Computed values

EuRuGa (space group P4/nmm, #129) by r²SCAN → local magnetic moment on Eu 6.75 Bohr magnetons, local magnetic moment on Ru -0.18 Bohr magnetons
Ba6Pd2Zn (space group P-31m, #162) by r²SCAN → local magnetic moment on Zn 0.09 Bohr magnetons
GdMn4Al8 (space group I4/mmm) by r²SCAN → local magnetic moment on Gd -7.23 Bohr magnetons, local magnetic moment on Mn 2.92 Bohr magnetons
BaPdNpTe3 (space group P21/m) by r²SCAN+rVV10 → local magnetic moment on Np 3.76 Bohr magnetons
ZrMoFe4 (space group F-43m, #216) by r²SCAN → local magnetic moment on Zr -0.32 Bohr magnetons, local magnetic moment on Mo 0.40 Bohr magnetons, local magnetic moment on Fe 2.61 Bohr magnetons
Sc6MnSb2 (space group P-62m, #189) by r²SCAN → local magnetic moment on Mn -3.45 Bohr magnetons
Y5Si2Sb (space group I4/mcm, #140) by r²SCAN → local magnetic moment on Si -0.04 Bohr magnetons, local magnetic moment on Sb -0.05 Bohr magnetons
CaFeRuSi2 (space group I-4m2, #119) by r²SCAN → local magnetic moment on Fe 2.34 Bohr magnetons, local magnetic moment on Ru 0.10 Bohr magnetons, local magnetic moment on Si -0.06 Bohr magnetons
Y12Co6Pd (space group Im-3, #204) by r²SCAN → local magnetic moment on Y -0.12 Bohr magnetons, local magnetic moment on Co 0.86 Bohr magnetons, local magnetic moment on Pd -0.03 Bohr magnetons
NiCrO(PO4) (space group C2/c) by r²SCAN+U → local magnetic moment on Ni -1.69 Bohr magnetons, local magnetic moment on Cr 2.44 Bohr magnetons
CuMn3Cr2(PO4)6 (space group P1, #1) by r²SCAN+U → local magnetic moment on Cu -1.01 Bohr magnetons
TlGd(PO4)2 (space group I-4m2, #119) by r²SCAN → local magnetic moment on Gd 6.88 Bohr magnetons